Computed values

With GAM, we obtain for the (11-20) surface of PtAu2 (P-3m1) (5.7 Å film) a DOS within ~0.2 eV of EF of 0.541 states/eV per atom. With PBEsol, we obtain for a (1 1 0)-oriented surface of tetragonal Fe5 Ni1 Pd3 Pt1 (P4mm) (5.6 Å thick layer) a DOS within ~0.2 eV of EF of 0.887 states/eV per atom, a spin polarisation in the vicinity of the Fermi level of -65.62 % and a largest single-site spin moment (m_max) of 3.180 Bohr magnetons. Calculations on a (1 1 0)-oriented surface of tetragonal C1 N1 Nb1 Ti1 (I41md) (6.1 Å thick layer) with BEEF-vdW yield a DOS within ~0.2 eV of EF of 0.477 states/eV per atom. With HISS, we obtain for the (100) surface of TiIr5 (Cmmm) (7.6 Å film) a DOS within ~0.2 eV of EF of 0.692 states/eV per atom. Calculations on a (11-20)-oriented surface of rhombohedral Au1 In4 Sb1 (R-3m) (9.2 Å thick layer) with r2SCAN+SOC (remark: doubtful) yield a DOS within ~0.2 eV of EF of 0.339 states/eV per atom. With r2SCAN, we obtain for tetragonal Al4 Mo1 (I4/m) a DOS within ~0.2 eV of EF of 0.478 states/eV per atom. With HSE06, we obtain for tetragonal Au4 Cu5 Ni1 (P4/mmm) a DOS within ~0.2 eV of EF of 0.251 states/eV per atom. Calculations on B2 LaAg with r2SCAN+SOC yield a DOS within ~0.2 eV of EF of 0.866 states/eV per atom and a mean Fermi velocity ⟨vF⟩ of 5.180 10⁵ m/s. With HSE06, we obtain for trigonal ordered CaAuP0.5Sb0.5 (P3m1) a DOS within ~0.2 eV of EF of 0.044 states/eV per atom. Calculations on a (0 0 1)-oriented surface of monoclinic Al3 Ga2 Zr1 (C2/c) (7.8 Å thick layer) with PBEsol yield a DOS within ~0.2 eV of EF of 0.332 states/eV per atom. With HSE06, we obtain for tetragonal Sn1 Ti2 Zn1 (I4/mmm) a DOS within ~0.2 eV of EF of 0.485 states/eV per atom and a mean Fermi velocity ⟨vF⟩ of 5.051 10⁵ m/s. Calculations on a (10-10)-oriented surface of hexagonal Ga1 Mg1 Pt2 (P63/mmc) (11.0 Å thick layer) with mBEEF yield a DOS within ~0.2 eV of EF of 0.393 states/eV per atom. Calculations on the (010) surface of Ni2AlP (P21/c) (13.6 Å film) with r2SCAN yield a DOS within ~0.2 eV of EF of 0.389 states/eV per atom. With optB88-vdW, we obtain for a (1 0 0)-oriented surface of monoclinic C2 Hf2 N3 Nb3 (C2/m) (9.2 Å thick layer) a DOS within ~0.2 eV of EF of 0.556 states/eV per atom. With LDA, we obtain for a (1 1 0)-oriented surface of monoclinic Ag1 Au3 Sn1 (C2/c) (9.1 Å thick layer) a DOS within ~0.2 eV of EF of 0.262 states/eV per atom. Calculations on hexagonal Ag1 Ga1 Sc1 (P-62m) with r2SCAN yield a DOS within ~0.2 eV of EF of 0.379 states/eV per atom.